Computed values

Q: What does PBEsol (partly with r2SCAN force constants) + T-matrix and Boltzmann transport give for Al_Si in 3C-carborundum (F-43m) (charge state -1, free-carrier scattering neglected) (remark: the same calculation in r2SCAN missed its lab check on dopants that give free carriers; the defect's scattering is probably a little low)?
A: The κ_lat(300 K) at a defect concentration of 1×10¹⁷ cm⁻³ is 483 W/(m·K), the κph (T = 300 K, n_def = 1 × 10¹⁸ cm⁻³) is 482 W/(m·K), the κL at 300 K with 1 × 10¹⁹ defects/cm³ is 473 W/(m·K), the 300 K lattice thermal conductivity at a defect density of 1E20 cm-3 is 416 W/(m·K) and the phononic thermal conductivity at 300 K with 1 × 10²¹ defects per cubic centimetre is 270 W/(m·K).